Formula & System & Theory & Remark & Length of the new Si-As bond in the product (shorter of two) [Å] & Length of the new Si-As bond in the product (longer of two) [Å] \\
\hline
bare AlAs(001)-c(4×4)β & reaction Si2H6(g) → SiH3* + SiH3* (dissociative adsorption) at the two atoms of one dimer (bare As and bare As), dimer at the middle position of its block, surface cell of 1.28 nm² & r2SCAN+rVV10 & other bonds change too & 2.37 & 2.43 \\